DFT results

Compound & Space group & Case & Theory & Remark & ¹³C isotropic hyperfine parameter a$_{iso}$ [MHz] & Dipolar ¹³C hyperfine coupling constant T (A∥ = a$_{iso}$ + 2T) [MHz] & Voronoi spin population of the atom [electrons] \\
\hline
3C-SiC & F-43m & Au on Si's site, 3C polytype, charge +1, spin 1, about C1 symmetry, nucleus: C with 3 Si at 1.86 to 1.90 Å and 1 Au at 2.10 Å, 3.46 Å from the atom with the most spin & PBEsol on HSE06 geometries & the ground state is unsure & 7.40 & 9.15 & 0.223 \\
cubic diamond (carbon) & - & substitutional beryllium adjacent to interstitial hydrogen, charge 0, spin 1/2, about Cs symmetry, nucleus: C with 3 C at 1.50 to 1.52 Å and 1 Be at 1.58 Å, 2.74 Å from the atom with the most spin, mean of 2 alike & DD-PBE0 on HSE06 geometries & probably depends on the cell's size & 5.23 & 5.80 & 0.040 \\